tetragonal SnZn2Ni4Fe [P4/mmm, no. 123] | GGA-PBEsol (remark: not the ground state) | E_f: -0.14 eV/atom
hexagonal In3Pd2Y [P6/mmm, no. 191] | PET-OMAD-S (machine-learned potential) | polycrystalline shear modulus in the Voigt-Reuss-Hill approximation: 44.09 GPa | VRH Young's modulus: 115.1 GPa | C11: 141.9 GPa | C12: 67.94 GPa | C13: 71.84 GPa | C33: 189.2 GPa
Co4Ni3Ag [P2/m] | PBEsol+DMFT | largest lasting magnetic moment of any d shell in the paramagnetic regime: 1.139 μB | largest unscreened (instantaneous) d-shell local moment: 1.712 μB | quasiparticle mass renormalization: 2.730
rhombohedral Zn8SeTe7 [R3m, no. 160] | HSE | calculated lowest direct band-gap energy E_dir: 1.708 eV
orthorhombic C12H8O4S4 [C222_1, no. 20], +2.4% biaxial strain in the (001) plane | sX-LDA | calculated VBM–CBM gap: 1.99 eV
LiGeBiSe3 [P3m1] | LDA (remark: doubtful) | total (electronic + ionic) dielectric constant: 83.4
monoclinic TaLi2Na2O4 [C2/m, no. 12] | optB88-vdW (remark: doubtful: it includes the strain energy of another functional's geometry) | E_f: -2.35 eV/atom
trigonal Sn2Zn2SrBa [P-3m1, no. 164], -0.8% biaxial strain in the (0001) plane | r²SCAN | (0001) out-of-plane strain: 0.631 %
sulvanite-type copper vanadium selenide, started as P-43m | GGA-PBEsol | calculated VBM–CBM gap: 0.81 eV
monoclinic Sn2Ge2SeSTe2 [Pm, no. 6], at 1 GPa | HSE | calculated VBM–CBM gap: 0.48 eV
rhombohedral arsenious oxide (As2O3) [R3m, no. 160], -2% uniaxial strain along [1-100] | HSE06+D3 | unit-cell edge length a: 5.231 Å | crystal density: 3.581 g cm⁻³ | mean nearest-neighbour distance: 1.788 Å | minimum first-shell distance around As: 1.785 Å | distance from As to its farthest first-shell neighbor: 1.794 Å | average transverse strain: 0.683 % [lab value: unstrained As2O3 (phase not stated): density 3.86 g/cm³ (printed as specific gravity)]
PbS [P63mc], +2% biaxial strain in the (0001) plane | r²SCAN0 | calculated lowest direct band-gap energy E_dir: 1.522 eV [lab value: unstrained PbS (rocksalt, Fm-3m): smallest direct gap 0.41 eV (300 K, direct)]
monoclinic Sn2TiS4Se2 [Cm, no. 8] | MGGAC (remark: doubtful) | electron effective mass: 1.12 m_e
monoclinic RhRbCs3O4 [Cm, no. 8], +3.6% shear strain between [010] and [100] | M08-HX | magnetization M: 0.33 μB/atom
orthorhombic ZnPb2Te3 [Immm, no. 71] | SevenNet-0 (machine-learned potential) | E_f: -0.35 eV/atom
tetragonal Ni3CuHf4Ge8 [I-42m, no. 121] | PET-OMat-S (machine-learned potential) (remark: without LO-TO splitting) | ω_max(Γ): 257 1/cm